Simulation summary

Q: What does r2SCAN give for a Ge-for-Ti substitution in anatase titanium dioxide in I4₁/amd (total magnetic moment 1 μB for q = +1 and 0 μB for q = 0) (remark: one charge would lose its carrier to a band; the host also self-traps holes; from an extrapolated curve; such barriers missed their lab check, and real ones can be far lower)?
A: The classical activation energy for hole capture at charge 0, from the CC diagram is 0.17 eV and the Marcus barrier for hole capture in charge state 0 is 0.21 eV.

Task: estimate the HISS result for an O vacancy paired with a Ti-for-Hf substitution in monoclinic hafnia in P2₁/c (O site with Hf coordination number 3 and average bond distance 2.08 Å, supercell moment 0 μB for charge +2, 1 μB for charge +1) (remark: the host also self-traps holes; such barriers missed their lab check, and real ones can be far lower).
Answer: classical activation energy for hole capture at charge +1, from the CC diagram 1.06 eV and Marcus barrier for hole capture in charge state +1 0.97 eV

Q: What does DD-r2SCAN give for W on Hf's site next to interstitial H in HfZrO4 in Pc (net spin 1 μB at charge +2 and 2 μB at charge +1, in a metastable form at charge +1) (remark: the pair isn't bound at some charges; such barriers missed their lab check, and real ones can be far lower)?
A: The classical barrier for electron capture at charge state +2 (configuration-coordinate diagram) is 0.93 eV and the activation barrier for capture of an electron at charge +2, Marcus model is 0.85 eV.

Q: What does HISS give for As on N's site next to interstitial N in wurtzite GaN in P63mc (net spin 0 μB at charge +1 and 1 μB at charge 0, in a metastable form at charge +1) (remark: the pair isn't bound at some charges; such barriers missed their lab check, and real ones can be far lower)?
A: The classical barrier for electron capture at charge state +1 (configuration-coordinate diagram) is 1.37 eV, the activation barrier for capture of an electron at charge +1, Marcus model is 1.51 eV, the classical activation energy for hole capture at charge 0, from the CC diagram is 0.90 eV and the Marcus barrier for hole capture in charge state 0 is 0.73 eV.

Q: What does HISS give for interstitial Mo in α-aluminum oxide (total magnetic moment 3 μB for q = +3 and 2 μB for q = +2) (remark: the same atoms are lower as another defect; such barriers missed their lab check, and real ones can be far lower)?
A: The classical activation energy for hole capture at charge +2, from the CC diagram is 0.89 eV and the Marcus barrier for hole capture in charge state +2 is 0.78 eV.